RbCu<sub>2</sub>TaS<sub>4</sub> (#40) by r2SCAN meta-GGA -> quadrupole coupling size (Ta) 808 MHz, highest NQR line (Ta) 173 MHz
NiPt<sub>12</sub>Cu<sub>6</sub> (#148) by r2SCAN meta-GGA -> quadrupole coupling size (Cu) 4.59 MHz, highest NQR line (Cu) 2.54 MHz
Sr<sub>2</sub>CoScAsO<sub>3</sub> (#129) by r2SCAN meta-GGA -> quadrupole coupling size (Sc) 32.7 MHz, highest NQR line (Sc) 7.01 MHz, field gradient Vzz (As) 0.41 ×10²¹ V/m², field gradient's asymmetry (As) 0.00, quadrupole coupling size (As) 3.07 MHz, highest NQR line (As) 1.54 MHz
Cs<sub>2</sub>CrPu<sub>2</sub>Se<sub>6</sub> (#12) by r2SCAN+rVV10 -> quadrupole coupling size (Cr) 3.53 MHz, highest NQR line (Cr) 2.01 MHz
Sc<sub>2</sub>MoB<sub>6</sub> (#191) by r2SCAN meta-GGA -> quadrupole coupling size (Mo) 4.73 MHz, highest NQR line (Mo) 1.42 MHz, field gradient Vzz (B) -0.55 ×10²¹ V/m², field gradient's asymmetry (B) 0.74, quadrupole coupling size (B) 0.536 MHz, highest NQR line (B) 0.291 MHz
Bi<sub>2</sub>CuO<sub>4</sub> (#139) by r2SCAN+U -> quadrupole coupling size (Cu) 26.7 MHz, highest NQR line (Cu) 13.4 MHz
KCo<sub>2</sub>Cr<sub>3</sub>S<sub>8</sub> (#12) by r2SCAN meta-GGA -> quadrupole coupling size (Co) 20.1 MHz, highest NQR line (Co) 4.23 MHz
Co<sub>2</sub>MoSi (#123) by r2SCAN meta-GGA -> quadrupole coupling size (Mo) 0.127 MHz, highest NQR line (Mo) 0.038 MHz, field gradient Vzz (Si) -1.17 ×10²¹ V/m², field gradient's asymmetry (Si) 0.00
C19H19NO (Cc) by r2SCAN+rVV10 -> quadrupole coupling size (N) 4.85 MHz, highest NQR line (N) 4.03 MHz
YHfCo<sub>2</sub>Zn (#44) by r2SCAN meta-GGA -> quadrupole coupling size (Zn) 22.6 MHz, highest NQR line (Zn) 6.26 MHz
BaMg<sub>2</sub>PtGe (#107) by r2SCAN meta-GGA -> quadrupole coupling size (Mg) 4.16 MHz, highest NQR line (Mg) 1.20 MHz, field gradient Vzz (Ge) 6.42 ×10²¹ V/m², field gradient's asymmetry (Ge) 0.00, quadrupole coupling size (Ge) 30.4 MHz, highest NQR line (Ge) 5.07 MHz
Ti(SO4)2·2H2O (P21/c) by r2SCAN+rVV10 -> quadrupole coupling size (S) 8.05 MHz, highest NQR line (S) 4.24 MHz
AlCrTaO<sub>6</sub> (#102) by r2SCAN+U -> quadrupole coupling size (Cr) 31.5 MHz, highest NQR line (Cr) 16.0 MHz, field gradient Vzz (Ta) 15.6 ×10²¹ V/m², field gradient's asymmetry (Ta) 0.27, quadrupole coupling size (Ta) 1197 MHz, highest NQR line (Ta) 255 MHz
SrLaCuTe<sub>3</sub> (#63) by r2SCAN+rVV10 -> quadrupole coupling size (La) 5.01 MHz, highest NQR line (La) 0.999 MHz, field gradient Vzz (Cu) -0.93 ×10²¹ V/m², field gradient's asymmetry (Cu) 0.37, quadrupole coupling size (Cu) 4.97 MHz, highest NQR line (Cu) 2.54 MHz
Y<sub>3</sub>Mg<sub>3</sub>IrCuAl (#174) by r2SCAN meta-GGA -> quadrupole coupling size (Al) 6.49 MHz, highest NQR line (Al) 1.95 MHz
RbK3(SO4)2 (P-3m1) by r2SCAN meta-GGA -> quadrupole coupling size (S) 1.47 MHz, highest NQR line (S) 0.733 MHz
CsAcMnS<sub>4</sub> (#11) by r2SCAN+rVV10 -> quadrupole coupling size (Mn) 35.0 MHz, highest NQR line (Mn) 9.37 MHz, field gradient Vzz (Ac) 14.6 ×10²¹ V/m², field gradient's asymmetry (Ac) 0.87
CrRuRh2 (Pmm2) by r2SCAN meta-GGA -> quadrupole coupling size (Ru) 14.5 MHz, highest NQR line (Ru) 4.21 MHz
CaMg<sub>30</sub>NiO<sub>32</sub> (#123) by r2SCAN+U -> quadrupole coupling size (Ni) 23.3 MHz, highest NQR line (Ni) 11.7 MHz
HfZrO<sub>4</sub> (#88) by r2SCAN meta-GGA -> quadrupole coupling size (Zr) 26.0 MHz, highest NQR line (Zr) 7.80 MHz, field gradient Vzz (O) 0.86 ×10²¹ V/m², field gradient's asymmetry (O) 0.15, quadrupole coupling size (O) 0.534 MHz, highest NQR line (O) 0.160 MHz
Cu2Au5Al (Pbam) by r2SCAN meta-GGA -> quadrupole coupling size (Al) 3.20 MHz, highest NQR line (Al) 0.890 MHz
Co<sub>3</sub>B<sub>7</sub>O<sub>13</sub>Cl (#161) by r2SCAN+U -> quadrupole coupling size (Cl) 4.52 MHz, highest NQR line (Cl) 2.26 MHz
Hf2V3Cr (R-3m) by r2SCAN meta-GGA -> quadrupole coupling size (V) 1.69 MHz, highest NQR line (V) 0.357 MHz, field gradient Vzz (Cr) 0.41 ×10²¹ V/m², field gradient's asymmetry (Cr) 0.00, quadrupole coupling size (Cr) 1.50 MHz, highest NQR line (Cr) 0.748 MHz
ZrPd<sub>2</sub>Au<sub>6</sub> (#12) by r2SCAN meta-GGA -> quadrupole coupling size (Pd) 69.3 MHz, highest NQR line (Pd) 20.8 MHz